AlAs3Ga2 (Imm2, orthorhombic), +1% [010] uniaxial strain
functional: PBEsol
V/N: 23.1 Å³ per atom

SrAgSeF (P4/nmm)
functional: PET-MAD-S 1.6 (machine-learned potential)
ΔEf: -2.28 eV/atom